r2SCAN meta-GGA run on AgInSe2 in P3m1 finished: formation energy = -0.44 eV per atom [measured: AgInSe2 (I-42d): formation enthalpy = -241.8 kJ/mol]